First-principles data

PBEsol on HSE06 geometries run on zinc-blende boron nitride, V(N), charge +2, spin 1/2, about Td symmetry, nucleus: B with 4 N at 1.55 to 1.57 Å, 2.57 Å from the atom with the most spin, mean of 12 alike (remark: the sign means little, as η is near 1) finished: e²qQ/h for ¹¹B = 0.34 MHz